DFT results

Formula & Space group & Functional & Volume [Å³/atom] \\
\hline
monoclinic SnGeSi & Cm, no. 8 & DFT-PBE & 26.3 \\
orthorhombic RuV$_{2}$NbO$_{8}$ & Cmmm, no. 65 & DFT-PBEsol & 10.2 \\